Simulation summary

Formula & Space group & Method & Lowest optical phonon at the zone centre (negative if imaginary) [cm⁻¹] \\
\hline
luzonite Al0.25Ga0.75As & P-43m, cubic & DFT-r2SCAN & 81.32 \\
rhombohedral Sn3Zr3N8 & R3, rhombohedral & PET-OMAD-S (machine-learned potential) & 62.92 \\